ordered Cd₀.₅Hg₀.₅S (space group R3m), (0001) biaxial strain, ε = +2.4% by r2SCAN => energy relative to the unstrained cell 8.518 meV/atom, mean in-plane stress, positive in tension 2.279 GPa
Sn₈AuSb (space group C222), (001) biaxial strain, ε = +0.75% by PET-OMAD-S (machine-learned potential) => energy relative to the unstrained cell 0.514 meV/atom, mean in-plane stress, positive in tension 0.408 GPa
Sn₄PbSe₅ (space group I4/mmm), (001) biaxial strain, ε = -1.6% by optB88-vdW => energy relative to the unstrained cell 6.220 meV/atom, mean in-plane stress, positive in tension -2.293 GPa
epsilon-InSe (space group P-6m2), -1% biaxial strain in the (0001) plane by PBE+D3(BJ) => energy relative to the unstrained cell 1.742 meV/atom, mean in-plane stress, positive in tension -0.802 GPa